## wurtzite AlN (P63mc), Ga on Al's site next to Hf on Al's site, charge 0, spin 1/2, about C1 symmetry, nucleus: N with 4 Al at 1.87 to 1.90 Å, 3.56 Å from the atom with the most spin
DD-PBE0 on HSE06 geometries results
remark: the sign means little, as η is near 1
¹⁴N quadrupole coupling constant e²qQ/h: 0.15 MHz

## GaN, Fe replacing Ga adjacent to Ge replacing Ga (Fe_Ga–Ge_Ga), charge 0, spin 2, about C1 symmetry, nucleus: N with 1 Ge at 1.83 Å, 2 Ga at 1.95 Å and 1 Fe at 2.10 Å, 2.1 Å from the atom with the most spin
r2SCAN on HSE06 geometries results
¹⁴N quadrupole coupling constant e²qQ/h: -1.71 MHz
Voronoi spin population of the atom: 0.061 electrons

## beta-Si3N4 (P63/m), Tc on Si's site, charge -2, spin 1/2, about C1 symmetry, nucleus: N with 2 Si at 1.64 Å and 1 Tc at 2.05 Å, 2.05 Å from the atom with the most spin
r2SCAN on HSE06 geometries results
remark: the sign means little, as η is near 1
¹⁴N quadrupole coupling constant e²qQ/h: -1.05 MHz

## h-BN, Be replacing B adjacent to Be replacing B (Be_B–Be_B), at the measured lattice, charge +1, spin 3/2, about C1 symmetry, nucleus: N with 2 B at 1.45 Å and 1 Be at 1.66 Å, 2.68 Å from the atom with the most spin
r2SCAN on HSE06 geometries results
¹⁴N quadrupole coupling constant e²qQ/h: 3.11 MHz
Voronoi spin population of the atom: 0.441 electrons